r2SCAN+rVV10 predicts that an m-Hf0.5Zr0.5O2 (011) slab in vacuum (P21/c, 8 cation layers) (alternating planes of hafnium and zirconium, uptake of 3 HF per 38 Å² cell on each face) (remark: not checked against measurements; sensitive to the arrangement of H) has an effective coordination number in cation layer 7 (counted from the face with the higher vacuum level) of 6.5 and an effective coordination number in cation layer 8 (counted from the face with the higher vacuum level) of 6.5.